Calculated properties

MACE-MPA-0 (machine-learned potential) run on orthorhombic SnGeO₄(100) (Cmmm), film 16.3 angstroms in thickness finished: γ_surf = 0.99 J/m²
PET-OMAD-S+D3(BJ) (machine-learned potential) run on Janus SnSSe (P3m1) finished: V/N = 22.3 Å³/atom
DFT-r2SCAN run on AgCuIn4 (I422), (100) surface, 6.8 Å film finished: γ_surf = 0.53 J/m²
DFT-PBEsol run on rhombohedral Na₂Li₄InSb(10-10) (R-3m), film 6.9 angstroms in thickness finished: γ_surf = 0.63 J/m²
DFT-PBEsol run on monoclinic SiGeO₄(100) (P2₁), film 4.4 angstroms in thickness finished: γ_surf = 0.46 J/m²
HSE06@PBE run on tetragonal Hf₂GeSiO₈ (I-4m2), point defect V_{O}× (next to 1 Ge), 36-atom supercell finished: calculated maximum bandgap in the neighbourhood of the Fermi energy = 4.985 eV, calculated HOMO-LUMO gap = 4.985 eV
r2SCAN+rVV10 run on monoclinic Pt₃Se₄Te₂(010) (C2/m), film 7.7 angstroms in thickness (remark: doubtful: it includes the strain energy of another functional's geometry) finished: γ_surf = 1.05 J/m²
DFT (LDA) run on rhombohedral Zr₂CN(10-10) (R-3m), film 5.7 angstroms in thickness finished: work function = 4.09 eV
rev-vdW-DF2 run on löllingite (iron diarsenide), (100) slab, film 10.5 angstroms in thickness (remark: doubtful) finished: work function = 4.86 eV
AM05 run on TaW₂, (001)-cut slab, thickness ≈ 14 Å, indexed as {110} in the underlying cubic cell, Nb substituted for the outermost W finished: near-Fermi-level density of states (DOS, window half-width ≈ 0.2 eV) = 0.747 states/eV per atom
PBE+D3(BJ) run on m-tantalum trisulphide finished: near-Fermi-level density of states (DOS, window half-width ≈ 0.4 eV) = 0.121 states/eV per atom
PET-MAD-S 1.6 (machine-learned potential) run on orthorhombic HfTi₃(110) (Pmmm), film 4.9 angstroms in thickness finished: γ_surf = 1.86 J/m²
DFT-PBEsol run on LiSr2Ge3 (Pnnm), (010) surface, 17.6 Å film finished: work function = 2.52 eV
MACE-MPA-0 (machine-learned potential) run on monoclinic AgAl₆(100) (C2/m), film 4.3 angstroms in thickness finished: γ_surf = 0.91 J/m²
DFT-PBEsol run on SnGeSi3 (R3m), neutral Si vacancy (site 1 of 6), 30-atom cell finished: near-Fermi-level density of states (DOS, window half-width ≈ 0.4 eV) = 0.192 states/eV per atom
DFT-PBEsol run on monoclinic GaIn₃O₆ (Pm) finished: avg. distance from In to its 5 NNs = 2.169 Å
DFT-PBE run on orthorhombic Hg₂ZnTe₃(010) (Imm2), film 13.8 angstroms in thickness finished: calculated E_gap = 0.53 eV
DFT-PBEsol run on rhombohedral BiInAsSb(11-20) (R3m), film 8.2 angstroms in thickness finished: calculated E_gap = 0.00 eV
DFT-r2SCAN run on hexagonal BiTaN₂S (P-6m2), point defect Cd_{Bi}, 1/6 substitution finished: lattice parameter a = 3.579 Å, unit-cell edge length c = 13.97 Å, ⟨d⟩ from the doped site to its 3 NNs = 2.355 Å, change in average atomic volume = -0.805 %
r2SCAN+rVV10 run on monoclinic Sn₃SiGe₄ (Cm), point defect Sn_{Si}×, 32-atom supercell finished: calculated HOMO-LUMO gap = 0.000 eV
PET-OMat-S (machine-learned potential) run on Hf3ZrN4 (Pm-3m) finished: B_0 = 252 GPa
DFT-PBE run on RhCoPtAl3 (P4mm), neutral Rh-on-Pt antisite, 24-atom cell finished: near-Fermi-level density of states (DOS, window half-width ≈ 0.4 eV) = 0.417 states/eV per atom, spin polarization around the Fermi energy = 16.33 %, M_tot per cell = 2.858 μB, largest local magnetic moment (spin contribution) = 0.718 μB
MACE-MPA-0 (machine-learned potential) run on wurtzite AlN (P63mc), (11-20) surface, 6.3 Å film finished: γ_surf = 2.11 J/m²
DFT-PBEsol run on B13C2 (R-3m), neutral B vacancy (next to 2 C), 30-atom cell finished: near-Fermi-level density of states (DOS, window half-width ≈ 0.4 eV) = 0.138 states/eV per atom
PBE+D3(BJ) run on hexagonal InGaTe₂ (P6₃mc), 2D sheet, 2 monolayers finished: cleavage energy E_cl = 0.31 J/m²
DFT-PBE run on YAl2N3 (P-3m1), (10-10) surface, 13.4 Å film finished: calculated minimum vertical band gap = 0.245 eV
optB88-vdW run on AlBN2, (11-20) film, about 7 Å thick (on the ordered crystal's own axes) finished: ionisation energy = 5.21 eV
DFT-PBE run on MoSiC2 (P3m1) (remark: doubtful) finished: near-Fermi-level density of states (DOS, window half-width ≈ 0.2 eV) = 0.280 states/eV per atom
LAK run on α-cristobalite germanium(IV) oxide(001), film 7.3 angstroms in thickness finished: ionisation energy = 8.49 eV
revPBE run on monoclinic Ge₄Bi₃SbTe₁₀ (Pm) (remark: doubtful: it includes the strain energy of another functional's geometry) finished: formation energy per atom = -0.12 eV/atom
DFT (LDA) run on CuAl2-type Ta₂Ni(101) (I4/mcm), film 3.8 angstroms in thickness finished: near-Fermi-level density of states (DOS, window half-width ≈ 0.2 eV) = 1.110 states/eV per atom
TPSS run on hexagonal K₆ZnS₄ (P6₃mc) finished: calculated maximum bandgap in the neighbourhood of the Fermi energy = 2.381 eV, calculated HOMO-LUMO gap = 2.381 eV